[scalar-relativistic LDA] F–Pb pair (neutral atoms, isolated), lowest state found, referenced to the free atoms (remark: not checked against measurements): E_int at R = 0.25 Å = 7145.5 eV, E_int at R = 0.3 Å = 4603.4 eV, E_int at R = 0.35 Å = 3106.5 eV, E_int at R = 0.4 Å = 2179.6 eV, E_int at R = 0.45 Å = 1569.8 eV, E_int at R = 0.5 Å = 1149.0 eV
[rev-vdW-DF2] a bilayer of H-WSTe (S-W-Te from the bottom) on MoSe2 in AbA BaB stacking, sites lettered from the bottom, anions in capitals, strained to a common lattice (remark: not checked against measurements): VB edge position relative to E_vac on the upper side = -3.918 eV, CBM energy referenced to the top-surface vacuum level = -3.280 eV
[HSE06] α-Al2O3 (R-3c, #167), Ir_i defect, total spin moment of 0 μB in the +1 charge state and 1 μB in the 0 charge state (remark: one charge is never the lowest (negative U); such values missed their lab check): E(q = +1, Req of q = 0) − E(q = +1, Req of q = +1) = 2.09 eV, Huang–Rhys factor on the q = +1 potential energy surface, starting from the q = 0 structure = 63, 1D effective phonon energy ħΩ, charge +1, +1/0 CCD = 28 meV, E(q = 0, Req of q = +1) − E(q = 0, Req of q = 0) = 2.10 eV, Huang–Rhys factor on the q = 0 potential energy surface, starting from the q = +1 structure = 73, 1D effective phonon energy ħΩ, charge 0, +1/0 CCD = 25 meV
[PBEsol on HSE06 geometries] zinc-blende BN, N_i defect, spin-1/2 defect with net charge 0 and symmetry close to D2: total spin population on the B atoms = 0.12 electrons, total spin population on the N atoms = 0.88 electrons